Formula & System & Method & Remark & Result \\
\hline
clean W(110) surface & one impact of a neutral 5 eV H atom, normal impact on a slab at 0 K, aimed 0.1 Å away from the topmost W, with a top W atom 0.10 Å off the incident axis and another W, 2.1 Å deep, 1.48 Å off it, signed depth from the topmost host atom, negative outward & r2SCAN molecular dynamics & one trajectory, not a mean; leaves out the loss to the electrons, which may be larger & distance from the projectile to the nearest atom at 0.3 fs 2.86 angstrom; distance from the projectile to the nearest atom at 2.2 fs 2.23 angstrom; distance from the projectile to the nearest atom at 3.9 fs 1.59 angstrom; distance from the projectile to the nearest atom at 5.9 fs 1.09 angstrom; distance from the projectile to the nearest atom at 6.8 fs 1.23 angstrom; distance from the projectile to the nearest atom at 8.7 fs 1.89 angstrom \\
substitutional In on an Hf site near the amorphous HfO$_2$/amorphous InGaZn$_4$O$_7$ interface & site in the amorphous HfO$_2$ film, 0.7 Å off interface 1, CN = 5 (O) & HSE06 & one site in one model; this method missed its lab check & thermodynamic transition level ε(+1/-1) relative to the valence band maximum of amorphous InGaZn$_4$O$_7$ 1.54 eV; conduction band minimum of amorphous InGaZn$_4$O$_7$ minus the (+1/-1) charge transition level 0.94 eV; thermodynamic transition level ε(+1/-1) relative to the valence band maximum of amorphous HfO$_2$ 1.26 eV; conduction band minimum of amorphous HfO$_2$ minus the (+1/-1) charge transition level 4.29 eV \\
Si$_2$H$_6$* + F* → SiH$_3$SiH$_2$* + HF* over Mo(110) at an F precoverage of 10.7 per nm² & in-plane cell area 1.12 nm² & optB88-vdW//rev-vdW-DF2 & the same calculation in rev-vdW-DF2 missed its lab check on clean surfaces' barriers; the layer rearranges into a higher form than its reference, and a lower one may exist; an adsorbed state may be short-lived; it may split as it lands; the layer has a lower arrangement that the search missed; a lower minimum lies just before the saddle & activation barrier with respect to the separately adsorbed reactants 1.08 eV \\
Si(100)-(2×1):Cl with one Cl per dimer atom & etch step (*Si)2(*SiCl)Si• + SF6(g) → (*Si)2(*SiCl)SiF + SF5(g) (the dangling bond taking F from SF6), simulation cell of 1.18 nm² & RPBE//r2SCAN+rVV10 & r2SCAN+rVV10 missed its lab check on barriers; semilocal DFT tends to lower or remove radicals' barriers & energy barrier from the adsorbed reactants to the transition state 0.31 eV; barrier height relative to the separated reactants 0.38 eV; reverse barrier from the adsorbed products 2.01 eV; overall E$_a$ (max. rise from any state to a later one, incl. desorption) 0.38 eV \\